ordered In0.75Al0.25As in P-43m, no. 215, Ag on the In site, an ordered alloy
functional: r2SCAN+rVV10
Bader charge of the Ag atom (defect charge -1): 0.11 e
Bader charge of the Ag atom (defect charge -2): 0.07 e